Calculations on a slab model of the antipolar orthorhombic Pbca Hf0.5Zr0.5O2 (010) surface (free-standing, 4 cation layers) (indexed on a 10.0 × 5.2 × 5.1 Å cell, Hf and Zr in alternate planes, bare) with HSE06 on r²SCAN+rVV10 geometries (remark: not checked against measurements; it may have no barrier to the lower form; only metastable) yield a surface formation energy (mean of both faces) of 1.60 J/m2, a relative energy with the bulk monoclinic (P21/c) phase set to zero of 690.8 meV per cation and an absolute value of the vacuum-level discontinuity across the film of 0.02 eV.